Fe$_{5}$CoN$_{6}$ (No. 5) was studied in r2SCAN, where its theoretical E$_{g}$ equals 0.0 eV. Within G₀W₀@r2SCAN (with r2SCAN's spin-orbit coupling added), SnS (No. 198) is found to have a theoretical G0W0+SOC direct band gap of 2.32 eV and a theoretical energy difference between the lowest direct and fundamental quasiparticle gaps (G₀W₀ including spin–orbit coupling) of 0.04 eV. BiS2 (C2/m) was studied in r2SCAN+rVV10, where its heat of formation equals -0.4 eV/atom. Be$_{8}$MgC$_{3}$N$_{2}$ (No. 164) was studied in r2SCAN, where its theoretical density equals 2.70 g/cm3, its energy above the lowest-energy combination of other phases equals 11 meV/atom and its energy of cohesion equals 5.22 eV/atom.